{"formula": "Sr2Ga2Ge", "sg": "C2/m, #12", "case": "(010) surface plane, d_slab = 8.4 Å", "xc": "r²SCAN", "WF [eV]": 3.3}
{"formula": "Ag8Sn3", "sg": "C2/m, #12", "case": "(100) surface plane, d_slab = 9.1 Å", "xc": "optB88-vdW", "WF [eV]": 4.5}
{"formula": "ZrSnS2Te2", "sg": "Pm, #6", "case": "ultrathin sheet, 5L", "xc": "HSEsol", "remark": "doubtful", "WF [eV]": 5.7}
{"formula": "Mn4Al3", "case": "(001) slab, approximately 10 Å thick, {100} in cubic notation, with gallium replacing the outermost aluminum", "xc": "PBEsol", "WF [eV]": 4.0}